Calculated properties

We ran DFT-HSE06 on Bi on Si's site next to Se on Si's site in diamond cubic Si [Fd-3m] (charge 0, spin 1/2, about C3v symmetry, nucleus: Si with 4 Si at 2.36 to 2.37 Å, 5.81 Å from the atom with the most spin, mean of 6 alike) (remark: probably depends on the cell's size; the isotropic part lacks core polarization) and found that its smallest-magnitude principal value of the ²⁹Si hyperfine tensor is -19.8 MHz, its intermediate-magnitude principal value of the ²⁹Si hyperfine tensor is -19.9 MHz and its largest-magnitude principal value of the ²⁹Si hyperfine tensor is -21.2 MHz.
We ran DFT-HSE06 on a defect pair of boron incorporated on the carbon sublattice and boron incorporated on the carbon sublattice in 3C-carborundum [F4̄3m] (3C polytype, charge -1, spin 1/2, about C2v symmetry, nucleus: Si with 4 C at 1.88 to 1.89 Å, 4.79 Å from the atom with the most spin, mean of 2 alike) (remark: the isotropic part lacks core polarization) and found that its smallest-magnitude principal value of the ²⁹Si hyperfine tensor is -2.48 MHz, its intermediate-magnitude principal value of the ²⁹Si hyperfine tensor is -2.79 MHz and its largest-magnitude principal value of the ²⁹Si hyperfine tensor is -7.23 MHz.